First-principles data

S on Si's site next to Te on Si's site in diamond cubic Si (Fd-3m) (net spin 1 μB at charge +1 and 0 μB at charge 0) was studied in HISS (remark: depends on the cell's size; such values missed their lab check), where its emission bandwidth at 0 K for electron capture by a center of charge +1 equals 0.03 eV and its emission bandwidth at 0 K for hole capture by a center of charge 0 equals 0.03 eV. Within r2SCAN+rVV10, Lu-doped wurtzite GaN with Lu on 33.3% of cation sites ((0001) film, ε<sub>xx</sub> = ε<sub>yy</sub> = +1%, single SQS cell (Ga<sub>32</sub>Lu<sub>16</sub>N<sub>48</sub>), lowest unconstrained switching pathway found, 48 f.u. switched) (remark: not checked against measurements) is found to have a polarization switching barrier of 70.8 meV per formula unit. Within r2SCAN+rVV10, OH adsorbed on bare TaC(100) (coverage 0.78 per nm², intact) is found to have a q<sub>ads</sub> (Bader, net) of -0.61 e, a work function shift upon adsorption of 0.04 eV and an adsorbate spin magnetic moment from Hirshfeld partitioning (absolute value) of 0.00 Bohr magnetons. B diffusion along the coincidence interface of Mo(110) with Si-terminated 3C-SiC(111) (matched at 6:5 surface cells, rotated by 19.5°, SiC strained by 2.3% and 0.2%) was studied in r2SCAN meta-GGA (remark: this method missed its lab check; an idealized interface; some host atoms leave their sites in the lowest form), where its E(B_i) − E(most stable B state there) equals 0.00 eV.